C7H7AgO3S (P2_1/c, #14) by r2SCAN+rVV10 shifted to the HSE06 gap -> onset of direct absorption at 1 per μm 5.08 eV, theoretical onset above band gap 0.35 eV, onset of direct absorption at 10 per μm 5.21 eV, direct absorption at 589 nm 0.00 per μm, efficiency of an ideal solar cell 0.5 μm thick by direct absorption 0.0 %
Li2V(AsO4)(CO3) (P21/m) by r2SCAN shifted to the HSE06 gap -> onset of direct absorption at 1 per μm 3.60 eV, theoretical onset above band gap 0.42 eV, onset of direct absorption at 10 per μm 5.52 eV, direct absorption at 589 nm 0.00 per μm, efficiency of an ideal solar cell 0.5 μm thick by direct absorption 0.7 %
zinc selenite (ZnSeO3) (Pbca, #61) by r2SCAN shifted to the HSE06 gap -> onset of direct absorption at 1 per μm 5.80 eV, theoretical onset above band gap 0.01 eV, onset of direct absorption at 10 per μm 6.00 eV, direct absorption at 589 nm 0.00 per μm, efficiency of an ideal solar cell 0.5 μm thick by direct absorption 0.0 %
RbK2HoV2O8 (P-3m1) by r2SCAN shifted to the HSE06 gap (remark: 4f levels left out) -> onset of direct absorption at 1 per μm 5.10 eV, theoretical onset above band gap 0.13 eV, onset of direct absorption at 10 per μm 5.39 eV, direct absorption at 589 nm 0.00 per μm, efficiency of an ideal solar cell 0.5 μm thick by direct absorption 0.0 %
K2BC3N3 (Fdd2, #43) by r2SCAN shifted to the HSE06 gap -> onset of direct absorption at 1 per μm 3.46 eV, theoretical onset above band gap 0.03 eV, onset of direct absorption at 10 per μm 3.60 eV, direct absorption at 589 nm 0.00 per μm, efficiency of an ideal solar cell 0.5 μm thick by direct absorption 1.4 %
BaDy2O4 (Pnma, #62) by r2SCAN shifted to the HSE06 gap (remark: 4f levels left out) -> onset of direct absorption at 1 per μm 5.35 eV, theoretical onset above band gap 0.60 eV, onset of direct absorption at 10 per μm 6.47 eV, direct absorption at 589 nm 0.00 per μm, efficiency of an ideal solar cell 0.5 μm thick by direct absorption 0.0 %
Rb2TbYS4 (P2/m, #10) by r2SCAN+rVV10 shifted to the HSE06 gap (remark: 4f levels left out) -> onset of direct absorption at 1 per μm 3.84 eV, theoretical onset above band gap 0.63 eV, onset of direct absorption at 10 per μm 3.92 eV, direct absorption at 589 nm 0.00 per μm, efficiency of an ideal solar cell 0.5 μm thick by direct absorption 0.2 %
KAsTeO6 (P312, #149) by r2SCAN shifted to the HSE06 gap -> onset of direct absorption at 1 per μm 5.38 eV, theoretical onset above band gap 0.46 eV, onset of direct absorption at 10 per μm 5.69 eV, direct absorption at 589 nm 0.00 per μm, efficiency of an ideal solar cell 0.5 μm thick by direct absorption 0.0 %